Calculations on a rhodium adatom on copper (111) with transition-state theory on RPBE with r2SCAN+rVV10's prefactor (remark: the same calculation in r2SCAN+rVV10 missed its lab check on barriers; functionals disagree on its spin; only a scale, as the barrier is under 3 kT) yield a hopping rate per path in the easiest direction at 25 °C of 6.1e+11 s⁻¹, a hopping rate per path in the easiest direction at 100 °C of 7.9e+11 s⁻¹, a hopping rate per path in the easiest direction at 250 °C of 1e+12 s⁻¹ and a hopping rate per path in the easiest direction at 400 °C of 1.2e+12 s⁻¹.
Calculations on a fluorine adatom on ruthenium (0001) with transition-state theory on PBEsol with r2SCAN+rVV10's prefactor (remark: the same calculation in r2SCAN+rVV10 missed its lab check on barriers) yield a hopping rate per path in the easiest direction at 25 °C of 7.6e+10 s⁻¹ and a hopping rate per path in the easiest direction at 100 °C of 1.6e+11 s⁻¹.